Computed values

## Cd3PbSe2Te2 [Pm], neutral Cd vacancy (site 1 of 3), 32-atom simulation cell
PBEsol results
calculated max. energy gap near EF: 0.612 eV
calculated energy separation between the highest filled and lowest empty states: 0.612 eV

## potassium hexabromoosmate [C2/m], (001) slab, slab thickness = 5.9 Å
HSE06 results
specific surface energy: 0.05 J/m²

## BeHg3Zn2Te6 [Cm], neutral Zn vacancy (site 1 of 2), 36-atom cell, from the pure elements
r2SCAN-L results
remark: doubtful: it includes the strain energy of another functional's geometry
formation enthalpy: 1.87 eV

## gold [R-3m], neutral monovacancy, relative to the pure elements, supercell of 27 atoms
HISS results
remark: doubtful: it includes the strain energy of another functional's geometry
formation enthalpy: 0.50 eV
lab value: Au (Fm-3m): vacancy formation energy = 0.95 eV (monovacancy)